Crystal, Space group, Case, Theory, Remark, Result
Au₂Mg₂Ba, I4/mmm, "Ag dopant on an Au site, sublattice concentration 1/10", r2SCAN+rVV10, -, substitution energy 1.08 eV
Ti₇HfC₂N₂, Pmm2, "neutral N on the C site (site 1 of 2), 36-atom supercell, referenced to the pure elements", HSE, doubtful: it includes the strain energy of another functional's geometry, defect formation energy -1.86 eV
Ge4Si, C2/m, -, r²SCAN, -, energy of formation 0.01 eV/atom
InHg₂LiS₄, Pmn2₁, -, HSE, -, lattice constant a 8.246 Å; lattice constant b 7.069 Å; lattice constant c 6.691 Å; density 5.545 g/cm³; mean distance to the nearest neighbour 2.479 Å; mean distance from Li to its 4 nearest neighbours 2.453 Å
Hf2TiSiC4, P3m1, "(11-20) surface, 6.8 Å film", GGA-PBEsol, -, electron affinity 2.88 eV
1T-PtS2, P-3m1, "Sc substituting for Pt, 1 in 9", LDA, doubtful: it includes the strain energy of another functional's geometry, substitution energy -2.37 eV
CaSrGe, P4/nmm, "Y dopant on a Ca site, sublattice concentration 1/8", mTASK, doubtful, net spin moment of the cell 1 μB
Li₄Cs₂AsSb, Pmm2, "neutral Cs monovacancy (16-fold site), 32-atom supercell, referenced to the pure elements", r²SCAN, -, defect formation energy 1.75 eV